Calculated properties

Formula & Case & Theory & Remark & Result \\
\hline
pristine Ru(0001) & reaction Ru(EtCp)2 → C14H17Ru* + H* (by C-H scission; Ru(EtCp)2 = bis(ethylcyclopentadienyl)ruthenium) at a full inhibitor layer of diethyl sulfide (bound by Et2S → C2H5S* + C2H5*; 2.5 per nm²), less one molecule per cell,, 1.57 nm² supercell, gas pressure 10 Pa & transition-state theory on r2SCAN+rVV10 & not checked against measurements; an unconfirmed saddle; assumes that the H is carried off; the inhibitors move aside, over an unknown barrier; with estimated vibrations & log10 of the site-normalized net reaction rate in s⁻¹ at 150 °C, with competing channels neglected 4.2; log10 of the site-normalized net reaction rate in s⁻¹ at 250 °C, with competing channels neglected 4.0; log10 of the site-normalized net reaction rate in s⁻¹ at 350 °C, with competing channels neglected 3.6 \\
dried amorphous SiO2, with strained, exposed Si and 1.4 free OH per nm² & reaction [C4H9S]* + HfCl4 → Cl* + [C4H9S]HfCl3 at a full inhibitor layer of butanethiol (bound by BuSH → C4H9S* + H*; 0.7 per nm²), 1.45 nm² cell, gas at 10 Pa & transition-state theory on ωB97M-V//r2SCAN+rVV10 & not checked against measurements; one patch of a glass that a learned potential made; the slab has a lower form; with estimated vibrations & log10 of the site-normalized net reaction rate in s⁻¹ at 150 °C, with competing channels neglected -7.8; log10 of the site-normalized net reaction rate in s⁻¹ at 250 °C, with competing channels neglected -6.0; log10 of the site-normalized net reaction rate in s⁻¹ at 350 °C, with competing channels neglected -5.1 \\
pristine Mo(110) & reaction MoCl5 → MoCl4* + Cl* at a full inhibitor layer of ethanol (bound by EtOH → C2H5O* + ½ H2; 5.9 per nm²), 1.54 nm² supercell, gas pressure 10 Pa & transition-state theory on optB88-vdW//r2SCAN+rVV10 & not checked against measurements; an upper limit; its electronic state is in doubt; other bonds change too; the adsorbed precursor is ionized, so this holds only at about one per cell; the inhibitors move aside, over an unknown barrier; with estimated vibrations & log10 of the site-normalized net reaction rate in s⁻¹ at 250 °C, with competing channels neglected 4.1; log10 of the site-normalized net reaction rate in s⁻¹ at 400 °C, with competing channels neglected 4.1; log10 of the site-normalized net reaction rate in s⁻¹ at 550 °C, with competing channels neglected 4.0 \\
amorphous Al2O3 with 7.2 OH per nm² & reaction [C2H3O2]* + WCl5 → Cl* + [C2H3O2]WCl4* at a full inhibitor layer of acetic acid (bound by AcOH + OH* → C2H3O2* + H2O; 5.4 per nm²), less one molecule per cell,, 1.11 nm² cell, gas at 10 Pa & transition-state theory on r2SCAN+rVV10 & not checked against measurements; from a constrained structure, not a true saddle; one patch of a glass that a learned potential made; the product can fall back, so it assumes a further step that takes 1 s; the reference layer relaxed to a lower form; the slab has a lower form; with estimated vibrations & log10 of the site-normalized net reaction rate in s⁻¹ at 250 °C, with competing channels neglected -11.4; log10 of the site-normalized net reaction rate in s⁻¹ at 400 °C, with competing channels neglected -11.8; log10 of the site-normalized net reaction rate in s⁻¹ at 550 °C, with competing channels neglected -12.2 \\